When the reaction Cu(Me-amd)* → Cu(CH3NC(CH3)NCH2)* + H* on Al/Cu-terminated η2-CuAl(001) (axes b < c < a) (Me-amd: N,N'-dimethylacetamidinate) is calculated with RPBE//rev-vdW-DF2 (remark: this method puts whole depositions too far uphill), the reaction energy relative to isolated adsorbed species, without coadsorbate interactions is 0.13 eV.
When the reaction Al(CH3)3* → Al(CH3)2* + CH3* on Al/Ni-terminated NiAl(110) precovered with 3.0 (EtCp) per nm² (1.64 nm² cell) is calculated with r2SCAN+rVV10//rev-vdW-DF2 (remark: this method puts whole depositions too far uphill; it may split as it lands), the reaction energy relative to isolated adsorbed species, without coadsorbate interactions is 0.66 eV.